DFT results

* HfTa2N in P4/nmm, Br_i center: r2SCAN change of the cell's net moment with one Br atom added 0.00 μB
* Ti2ZnN in Cmcm, Br_i center: r2SCAN change of the cell's net moment with one Br atom added 0.00 μB
* SrGd2O4 in Pnma, Br_i center: r2SCAN change of the cell's net moment with one Br atom added 1 μB
* Mn3CoSi4 in R3, Br_i center: r2SCAN change of the cell's net moment with one Br atom added -3.8 μB
* BiIn2Te3 in Immm, Br_i center: r2SCAN+rVV10 change of the cell's net moment with one Br atom added 0.00 μB
* Y4HfN5 in I4/m, Br_i center: r2SCAN change of the cell's net moment with one Br atom added 0.00 μB